We ran r2SCAN, against HSE06's band edges on the H interstitial in CsPd2Te3 (R-3m) and found that its donor ionisation energy (EC − ED) is 0.40 eV, its energy separation between the deepest defect level and the nearest band edge is 0.29 eV and its H⁺ interstitial formation energy at the top of the valence band (chemical potential from H2 gas) is 1.19 eV.

When Y2AgGa (Fm-3m) is calculated with r2SCAN, the volume per atom is 23.4 Å3/atom.

When a neutral missing Sn atom in MgSnI4 (P2/m) is calculated with r2SCAN, the M_tot(with vacancy) − M_tot(pristine) is 0.00 μ_B.

We ran r2SCAN on a neutral missing Cu atom in CuZn19SnGe19N40 (P1) and found that its M_tot(with vacancy) − M_tot(pristine) is 1 μ_B.

We ran HSE06 on wurtzite AlAs (P63mc) and found that its ΔHf is -0.61 eV/atom. Experiment gives AlAs (cubic, F-43m) a formation enthalpy of -116.3 kJ/mol, or -0.6027 eV/atom (298 K).

When ZnBe4Te5 (I-4) is calculated with r2SCAN+rVV10, the modulus of rigidity is 39 GPa and the modulus of elasticity is 95 GPa.

We ran r2SCAN on Ni11Pt20Cu4Au4Zn3 (Cmmm) (remark: the magnetic order is undecided) and found that its magnetization M is 0.37 μB/atom.

When the (114) facet of Ni5Pt3 (Immm) is calculated with r2SCAN, the r²SCAN ΔE_ads(F) is -0.50 eV.

We ran r2SCAN on CsSc16N16 (P-42m) and found that its area-averaged γ of the equilibrium crystal shape (ECS) is 0.28 J m-2, its relative area of the most exposed facet family in the Wulff construction is 84 %, its flatness of the crystal's equilibrium form is 10.99 and its elongation of the Wulff shape is 1.

When a neutral missing O atom in Ti4SnO10 (P-1) (O-rich) is calculated with r2SCAN, the ΔEf is 4.10 eV.

We ran r2SCAN on Ba3Ga2O6 (I4/mmm) and found that its magnetization M is 0.00 μB/atom.

When Y3Ni (Cmcm) is calculated with r2SCAN, the calculated density is 5.02 g/cm3, the energy above the convex hull of competing phases is 25 meV atom⁻¹, the cohesive energy is 4.43 eV/atom and the electronic DOS g(EF) is 0.98 per eV per atom.

We ran HSE06 on YNbO4 (I4_1/amd) and found that its theoretical band gap is 5.69 eV. Experimentally, YNbO4 (C2/c) has an optical gap of 4.3 eV (luminescence excitation spectrum).

We ran DD-r2SCANH with spin-orbit coupling on SbAsSeS2 (Pnma) and found that its difference between the lowest direct and fundamental band gaps (E_dir − Eg) in DD-r2SCANH is 0.02 eV.

When SrNd2Ga2O7 (Cmcm) is calculated with TASK (remark: 4f levels left out), the theoretical min. direct gap minus Eg (TASK mGGA) is 0.00 eV.

We ran the study of a defect (r2SCAN, against HSE06's band edges, with one trapped carrier's self-interaction removed) on a Cl-for-O substitution in YAlHf2O7 (Cmcm) and found that its defect formation enthalpy at mid-gap EF under the growth conditions most favourable to the defect is 0.83 eV.